Computed values

formula, symmetry, system, theory, remark, result
substitutional B on the Si site with added H near the SiO₂/4H-SiC{0001} interface, -, "3.7 Å inside 4H-SiC from interface 1, SiO₂/4H-SiC on the (0001) Si face", HSE06, one site in one model; not checked against measurements, "hydrogen binding energy (> 0 if bound) relative to the interstitial 7.0 Å within 4H-SiC, EF at the VBM of 4H-SiC 2.31 eV; E_bind(H) w.r.t. H_i 7.0 Å into 4H-SiC, positive if bound, EF = E_midgap of 4H-SiC 2.68 eV; H trapping energy relative to the H interstitial 7.0 Å into 4H-SiC (positive = bound), EF = EC of 4H-SiC 0.00 eV"
SiHCl₃* dissociation into SiCl₃* and H* on Si-terminated Mo₃Si(110) with 7.4 preadsorbed Br atoms per nm², -, A = 1.35 nm², harmonic transition-state theory on RPBE//rev-vdW-DF2, "the layer rearranges into a higher form than its reference, and a lower one may exist; DFT didn't follow the whole path; may be too fast, as any rise to the separated fragments isn't counted", "log10 of the reactive sticking probability at 300 °C, assuming no blocking by the layer -28.5"
"α-Al₂O₃(0001) (hydroxylated, bridging OH: 15.3 nm⁻²)", -, "band of the Al-O stretch of OH bonded to two Al (mixed with the symmetric Mo-F stretch of F bonded to Mo; 3 modes per cell) at the reacting site after the step O-H* + MoF6 → O-MoF5* + HF, simulation cell of 1.4 nm²", r2SCAN+rVV10, "such values missed their lab check in r2SCAN+rVV10; the product may have lower forms; less sure, as it couples to atoms that were held", intensity-weighted mean harmonic frequency 696 cm^-1
aqueous acid–base equilibrium [Co(C₆H₅O₇)(H₂O)₃] ⇌ H⁺ + [Co(C₆H₄O₇)(H₂O)₃]⁻, -, "ligand, in any protonation state: citrate", LC-ωPBE-D3(BJ)/SMD//B3LYP-D4 with no outer waters and a literature proton hydration energy, the same calculation in ωB97M-V/SMD missed its lab check; the method's mean absolute error on like measurements is 4.1 log units, pKa (25 °C) 8.5
AlClI₃(ads) → AlI₃(ads) + Cl(ads) on Al-terminated D023-ZrAl₃(110), -, -, optB88-vdW//rev-vdW-DF2, the same calculation in rev-vdW-DF2 missed its lab check; an earlier saddle may be higher, barrier height from the adsorbed reactant to the transition state 0.69 eV
the reaction Al(C2H5)3* → Al(C2H5)2* + C2H5* on Al/Ir-terminated IrAl(110) precovered with 15.6 Ir per nm², -, 1.02 nm² cell, harmonic transition-state theory on optB88-vdW//rev-vdW-DF2, "the same calculation in rev-vdW-DF2 missed its lab check on clean surfaces' barriers; no saddle, as the path falls straight to the products; may be too fast, as any rise to the separated fragments isn't counted", log₁₀ of the surface reaction probability per collision from the gas phase at 300 °C 0.0
monoclinic O₂Zr, P2₁/c, "Y_Zr, charge 0, spin 1/2, about C1 symmetry, nucleus: Zr with 7 O at 2.06 to 2.19 Å, 2.19 Å from the atom with the most spin", DD-PBE0 on HSE06 geometries, "a lower, rearranged state exists; the isotropic part is numerically unsure by about 3 MHz; the isotropic part lacks core polarization", isotropic component of the ⁹¹Zr hyperfine tensor 9.40 MHz
"amorphous mixed oxide of indium, gallium and zinc in the atomic proportions 4:1:1", -, "In atom (with a share of the trapped electrons; neighbours O at 2.15, 2.20, 2.26, 2.37 and 2.51 Å; nearest metal Ga at 2.81 Å; 1.71 Å from the defect) at an O vacancy with one H 2.6 Å away (charge -1; as H on metal; the missing O was bonded to 3 In and 1 Zn; the metals nearest to the vacant site are Ga at 1.7 Å, In at 1.7 Å, In at 2.5 Å, In at 2.9 Å and Zn at 3.2 Å)", r2SCAN, "not checked against measurements; a learned potential made the glass; metals trap two of the electrons, and in HSE06 such forms are almost never as stable as charge +1; without the cell's charged background, about 0.2 eV higher per unit of positive charge; with the core hole its sign may differ", "ΔEB(In 1s, initial state) with respect to the pristine-film In average 0.18 eV; initial-state indium 1s core-electron binding energy minus that of the same atom without the defect 0.33 eV"